Computed values

At the DFT (PBEsol) level, Pt<sub>Ir</sub> in intermetallic SrRu<sub>2</sub>IrGa<sub>4</sub> (R-3m, #166) (1 out of 4) shows a ΔE<sub>sub</sub> of -0.48 eV.
At the DFT (PBEsol) level, YbPt3 (Pm-3m) shows an electronic density of states near the Fermi level (within about 0.2 eV) of 5.105 states/eV per atom and an average Fermi velocity of 0.755 10⁵ m/s.
According to HSE06 hybrid DFT, the (100) surface of YMnPdSi2 (I-4m2) (8.0 Å film) has an electronic density of states near the Fermi level (within about 0.2 eV) of 0.326 states/eV per atom, a spin polarisation near the Fermi level of 32.92 % and a largest atomic spin magnetic moment of 4.141 μ_B.
At the r2SCAN meta-GGA level, neutral Pd<sub>La</sub> in intermetallic LaPd<sub>7</sub> (Fm-3m, #225) (supercell size: 32 atoms, chemical potential limit: Pd-rich) shows a formation enthalpy of 0.74 eV.
According to vdW-DF2, the ytterbium cadmium sulfide Yb<sub>2</sub>CdS<sub>4</sub> (I4<sub>1</sub>/amd, #141) has an electronic density of states near the Fermi level (within about 0.4 eV) of 0.003 states/eV per atom.
At the DFT (PBEsol) level, Al<sub>Ga</sub> in GaAg<sub>2</sub>GeTe<sub>4</sub> (I-4, #82) (1 out of 4) shows an electronic density of states near the Fermi level (within about 0.4 eV) of 0.313 states/eV per atom.
According to HSE06+D3(BJ), a two-dimensional crystal of tantalum iron telluride TaFeTe<sub>2</sub> (P3m1, #156) (2 ML) (remark: doubtful: the cells may be in different spin or electronic states, so their differences needn't come from the stated change) has a theoretical band gap of 0.00 eV.
At the HSE06 hybrid DFT level, the Ga<sub>2</sub>InP<sub>2</sub>Sb(010) surface (Imm2, #44) (8.2-Å-thick slab) shows a theoretical band gap of 0.88 eV.
According to HSE06 hybrid DFT, Zn<sub>3</sub>CdSTe<sub>3</sub> (Cm, #8) has a cell volume per atom of 28.1 Å³ per atom.
At the PET-MAD-S 1.6 (machine-learned potential) level, neutral C<sub>i</sub> in hafnium aluminum nitride Hf<sub>5</sub>Al<sub>2</sub>N<sub>3</sub> (R-3m, #166) (relative to the pure elements, supercell of 40 atoms) shows a formation enthalpy of 0.70 eV.
According to HISS, I<sub>S</sub> in vanadium sulfide V<sub>5</sub>S<sub>4</sub> (I4/m, #87) (1 out of 12) has an electronic density of states near the Fermi level (within about 0.4 eV) of 0.342 states/eV per atom.
At the HSE06 hybrid DFT level, a neutral Cd vacancy (site 1 of 4) in MgCd2Te3 (Cm) (36-atom cell) (remark: doubtful: the k-mesh, or the interpolation on it, may be too coarse) shows a theoretical width of the largest electronic gap close to E<sub>F</sub> of 1.704 eV, a net μ<sub>spin</sub> per cell of 2 μ_B and a largest atomic spin magnetic moment of 0.298 μ_B.